| Crystal | Symmetry | Case | Functional | Remark | Isotropic ²⁹Si hyperfine coupling a [MHz] | Axial ²⁹Si hyperfine coupling b (A∥ = a + 2b) [MHz] |
|---|---|---|---|---|---|---|
| 4H-silicon carbide | #186 | S<sub>C</sub>-Ga<sub>Si</sub> complex, 4H polytype, charge 0, spin 1/2, on the hexagonal site of C and the hexagonal site of Si, about C1 symmetry, nucleus: Si with 4 C at 1.87 to 1.89 Å, 3.1 Å from the atom with the most spin | PBEsol on HSE06 geometries | may not be the lowest state of this charge; the cell is far too small for this state; sensitive to the k-mesh; rough, as it's sensitive to the k-mesh; the isotropic part lacks core polarization | -35.5 | -1.13 |
| c-silicon | - | Na<sub>i</sub>-Pt<sub>Si</sub> complex, charge 0, spin 1/2, about C1 symmetry, nucleus: Si with 3 Si at 2.28 to 2.50 Å, 1 Pt at 2.37 Å and 1 Na at 2.56 Å, 2.37 Å from the atom with the most spin | HSE06 | the ground state is unsure; the isotropic part lacks core polarization | -26.4 | -4.81 |
| zinc-blende SiGe | - | Co<sub>i</sub> center, an ordered alloy, charge 0, spin 3/2, about Td symmetry, nucleus: Si with 4 Ge at 2.41 to 2.44 Å and 1 Co at 2.44 Å, 2.44 Å from the atom with the most spin, mean of 4 alike | PBEsol on HSE06 geometries | not a gapped ground state in this method; the isotropic part lacks core polarization | -7.73 | 0.95 |
| beta-Si3N4 | P63/m | C on Si's site next to Hf on Si's site, charge -1, spin 1/2, about Cs symmetry, nucleus: Si with 4 N at 1.73 to 1.78 Å, 2.89 Å from the atom with the most spin, mean of 2 alike | r²SCAN on HSE06 geometries | the isotropic part lacks core polarization | -46.3 | -3.33 |
| hafnon (hafnium orthosilicate) | - | La<sub>Hf</sub>-F<sub>O</sub> complex, charge -1, spin 1/2, about Cs symmetry, nucleus: Si with 3 O at 1.64 to 1.65 Å and 1 F at 1.85 Å, with the most spin | HSE06 | this charge is never the stable one; the isotropic part lacks core polarization | -621 | -39.1 |